Simulation summary

isolated slab with 8 metal-atom layers built from bulk ferroelectric Pca21 Hf₀.₅Zr₀.₅O₂ in the (101) orientation, polar axis: c, ordering: alternate Hf/Zr planes, surface substitution: O → 2 Cl, count on each face: 1 per 37 Å² cell; r2SCAN+rVV10 (remark: not checked against measurements; it may have no barrier to the lower form; only metastable); mean Cl–cation bond length for 1-coordinated Cl at the positive polarization face 2.37 Å; mean Bader partial charge of Cl with 1 cation nearest neighbour(s) at the polarisation's positive face -0.64 e; mean M–(μ_2-Cl) bond distance on the face with positive bound charge 2.61 Å; ⟨q_Bader⟩ of Cl_2c at the positive polar surface -0.68 e; mean M–(μ_2-O) bond distance on the face with positive bound charge 1.96 Å; ⟨q_Bader⟩ of O_2c at the positive polar surface -1.19 e